We ran HSE06@PBE on a two-dimensional crystal of SnGePCl (Pmn21, no. 31) (1 layer) and found that its theoretical lowest direct band-gap energy E_dir is 1.839 eV.